Simulation summary

## CoV(BO3)2 (R-3), element: O, face: (1 0 4)
r2SCAN meta-GGA results
energy to create one oxygen vacancy on a crystal facet: 1.61 eV

## Li2NiO3 (C2/c)
r2SCAN+U results
energy to create one oxygen vacancy on a crystal facet: 0.11 eV

## Na2HfMoO6 (P-31c), element: O
r2SCAN meta-GGA results
energy to create one oxygen vacancy on a crystal facet: 4.66 eV

## TiV4O12 (R-3), element: O
r2SCAN+U results
energy to create one oxygen vacancy on a crystal facet: 1.55 eV

## Ge4V2O13 (C2), element: O
r2SCAN+U results
energy to create one oxygen vacancy on a crystal facet: 3.26 eV

## FeTi4Sn3O16 (C2/m)
r2SCAN+U results
energy to create one oxygen vacancy on a crystal facet: -1.13 eV

## Ni2MoO6 (P-31m)
r2SCAN+U results
energy to create one oxygen vacancy on a crystal facet: 0.05 eV

## NiRe2O8 (P-3m1), element: O
r2SCAN+U results
energy to create one oxygen vacancy on a crystal facet: 3.78 eV

## BaTa2O6 (Pbam), element: O
r2SCAN meta-GGA results
energy to create one oxygen vacancy on a crystal facet: 5.72 eV

## Ca6CoCr5O24 (I-4m2), element: O, u: Co 0
r2SCAN+U with 0 eV on Co results
energy to create one oxygen vacancy on a crystal facet: -0.15 eV

## RbTl3Ca8CoTa9NbSbO39 (P1), element: O
r2SCAN meta-GGA results
energy to create one oxygen vacancy on a crystal facet: 4.04 eV

## La19Ni11O40 (P1), element: O
r2SCAN+U results
energy to create one oxygen vacancy on a crystal facet: 2.88 eV

## SrTe2O7 (Imma), element: O, face: (1 1 0)
r2SCAN meta-GGA results
energy to create one oxygen vacancy on a crystal facet: -0.21 eV

## Ge2Nb2O7 (P2_1)
r2SCAN meta-GGA results
energy to create one oxygen vacancy on a crystal facet: 4.58 eV

## BaPaTaO6 (P312), element: O
r2SCAN meta-GGA results
energy to create one oxygen vacancy on a crystal facet: 5.95 eV